{"formula": "Zr₆InSn", "sg": "P-6m2, #187", "case": "119Sn Mössbauer spectroscopy", "xc": "r2SCAN", "Sn Mössbauer isomer shift with respect to CaSnO₃ or SnO₂ [mm/s]": 1.51, "ΔE_Q(Sn) [mm/s]": -0.06, "EFG V_zz (Sn) [×10²¹ V/m²]": 0.67, "(V_xx − V_yy)/V_zz at the Sn site": 0.00}
{"formula": "TlZnInCl₄", "sg": "P2₁/m, #11", "xc": "r²SCAN+rVV10", "bulk modulus B [GPa]": 18}
{"formula": "Mg₃WO₆", "sg": "P2₁/c, #14", "xc": "GW (G₀W₀@r²SCAN)", "calculated band-gap energy [eV]": 5.35}
{"formula": "Li3InBr6", "sg": "C2/c", "xc": "r²SCAN+rVV10", "energy separation between the two highest valence bands [eV]": 0.01}
{"formula": "Eu6NpO12", "sg": "R-3", "xc": "r2SCAN", "volume per atom [Å³ per atom]": 14.8}
{"formula": "L12 NbRu3", "sg": "Pm-3m", "xc": "r2SCAN", "volume-specific absorption cross-section σ_abs/V of a small sphere in H₂O (400–700 nm) [μm²/μm³]": 7.4, "volume-specific absorption cross-section σ_abs/V of a small sphere in H₂O (700–1350 nm) [μm²/μm³]": 3.2}
{"formula": "GdPoI", "sg": "Pmmn, #59", "xc": "r²SCAN+rVV10", "centroid of the occupied I 5p PDOS (E_VBM = 0) [eV]": -2.48}
{"formula": "WMo₂Te₆", "sg": "P3m1, #156", "xc": "r²SCAN+rVV10", "EFG V_zz (W) [×10²¹ V/m²]": -19.8, "(V_xx − V_yy)/V_zz at the W site": 0.00}
{"formula": "La₆GeAs₂Se₃", "sg": "C2/m, #12", "xc": "r²SCAN+rVV10", "plasma frequency ω_p [eV]": 3.53, "root-mean-square Fermi velocity [×10⁵ m/s]": 6.59, "λ × ρ_0 [×10⁻¹⁶ Ω m²]": 26.7, "smallest principal plasma frequency [eV]": 3.45, "maximum Drude plasma frequency [eV]": 3.58, "product of bulk resistivity and mean free path (ρ_0λ) along the optimal axis [×10⁻¹⁶ Ω m²]": 25.8}
{"formula": "iron(III) fluoride", "sg": "P6/mmm, #191", "xc": "r²SCAN+U", "nearest-neighbour Fe–F distance [Å]": 1.93}
{"formula": "K₃Mg₂SbO₆", "sg": "C2/m, #12", "xc": "r²SCAN shifted to the HSE06 gap", "static refractive index n(0)": 1.74, "high-frequency dielectric constant": 3.04, "n(589 nm)": 1.77, "long-wavelength birefringence": 0.023, "Δn at 589 nm": 0.024, "V_d": 47}
{"formula": "ordered ZnGe₀.₅Si₀.₅N₂", "sg": "I-42m, #121", "xc": "r2SCAN", "formation energy from the elements [eV/atom]": -0.58}
{"formula": "Ag2Au6Zn3", "sg": "C2/m", "xc": "r2SCAN", "perceptual lightness L*": 90, "a* value": 1, "CIELAB b*": 15, "CIELAB chroma": 15}
{"formula": "C₁₇H₁₆N₄S", "sg": "P-1, #2", "xc": "r²SCAN+rVV10", "S 3p PDOS per atom integrated over occupied states": 4.4, "centroid of the occupied S 3p PDOS (E_VBM = 0) [eV]": -1.63}
{"formula": "Mg3Ga4Al", "sg": "Pmma", "xc": "r2SCAN", "formation energy from the elements [eV/atom]": -0.06}
{"formula": "β1-K₂ThF₆", "xc": "HSE06", "calculated minimum direct band gap [eV]": 8.98, "bandgap calculated with spin–orbit coupling (SOC) [eV]": 8.80, "calculated direct band gap with SOC [eV]": 8.90}